Computed values

r2SCAN+rVV10 predicts that BaCuCrTeS₂ (space group P2₁/m) (remark: doubtful: it includes the strain energy of another functional's geometry) has a formation energy referenced to the P21/m phases of BaCuCrTe₃ and BaCuCrS₃ of 41.70 meV/atom. SevenNet-0 (machine-learned potential) gives Ba₂Cu₂Cr₂Te₅S (space group Pm) (remark: doubtful: the cell and its end members may not have kept one structure) a formation energy referenced to the P21/m phases of BaCuCrTe₃ and BaCuCrS₃ of 20.85 meV/atom.